DFT results

Within DFT-PBE, t-HfO2 is found to have a ΔE relative to P21/c of 51.23 meV per atom.